Simulation summary

Crystal & Case & Functional & Remark & Result \\
\hline
gas-phase reaction GaBr3(AsH3) → GaBr3 + AsH3 & - & ωB97M-V//PBE0-D3(BJ) & this method missed its lab check & bond dissociation enthalpy (BDE) at 298 K 44.6 kJ/mol; reaction free energy at 298 K and 1 bar 3 kJ/mol; reaction free energy at 500 K and 1 bar -27 kJ/mol; reaction free energy at 700 K and 1 bar -57 kJ/mol \\
gas-phase reaction Sc(NMe2)3 → Sc(NMe2)2 + NMe2 & - & ωB97M-V//PBE0-D3(BJ) & not checked against measurements & bond dissociation enthalpy (BDE) at 298 K 365.5 kJ/mol; reaction free energy at 298 K and 1 bar 308 kJ/mol; reaction free energy at 500 K and 1 bar 268 kJ/mol; reaction free energy at 700 K and 1 bar 229 kJ/mol \\
the gas-phase reaction TaF4(NEt2) → TaF3(NEt2) + F & - & CCSD(T)//PBE0-D3(BJ) & - & bond dissociation enthalpy (BDE) at 298 K 591.4 kJ/mol \\
the gas-phase reaction WO2(OiPr)2 → WO2(OiPr) + OiPr & - & ωB97M(2)//PBE0-D3(BJ) & not checked against measurements & bond dissociation enthalpy (BDE) at 298 K 460.7 kJ/mol \\
gas-phase reaction Ga(NCO)3 → Ga(NCO)2 + NCO & - & PBE0-D3(BJ) & not checked against measurements & bond dissociation enthalpy (BDE) at 298 K 402.0 kJ/mol; entropy of reaction, ΔS$_{rxn}$ (T = 298 K, P = 1 bar) 168 J/(mol K) \\
the gas-phase reaction Si(OMe)3(OAc) → Si(OMe)3 + OAc & - & PBE0-D3(BJ) & not checked against measurements & bond dissociation enthalpy (BDE) at 298 K 496.7 kJ/mol; entropy of reaction, ΔS$_{rxn}$ (T = 298 K, P = 1 bar) 193 J/(mol K) \\
the gas-phase reaction Ti(NHMe)(NMe2)3 → Ti(NMe2)3 + NHMe & - & ωB97M(2)//PBE0-D3(BJ) & not checked against measurements & bond dissociation enthalpy (BDE) at 298 K 359.1 kJ/mol \\
gas-phase reaction Si(NH2)(OMe)3 → Si(OMe)3 + NH2 & - & r2SCAN-D4//PBE0-D3(BJ) & not checked against measurements & bond dissociation enthalpy (BDE) at 298 K 451.8 kJ/mol \\
gas-phase reaction NbF4I → NbF4 + I & - & ωB97M(2)//PBE0-D3(BJ) & not checked against measurements & bond dissociation enthalpy (BDE) at 298 K 209.4 kJ/mol \\
the gas-phase reaction In(mmp) → In + mmp & mmp: 1-methoxy-2-methyl-2-propoxo & CCSD(T)//PBE0-D3(BJ) & not checked against measurements; spin-orbit coupling is treated only roughly & bond dissociation enthalpy (BDE) at 298 K 375.5 kJ/mol \\
gas-phase reaction RuCpEt(CO)2 → RuCp(CO)2 + Et & - & ωB97M-V//PBE0-D3(BJ) & not checked against measurements & bond dissociation enthalpy (BDE) at 298 K 218.6 kJ/mol; reaction free energy at 298 K and 1 bar 160 kJ/mol; reaction free energy at 500 K and 1 bar 119 kJ/mol; reaction free energy at 700 K and 1 bar 79 kJ/mol \\
gas-phase reaction Si(CF3)(OMe)3 → Si(OMe)3 + CF3 & - & r2SCAN-D4//PBE0-D3(BJ) & - & bond dissociation enthalpy (BDE) at 298 K 357.8 kJ/mol \\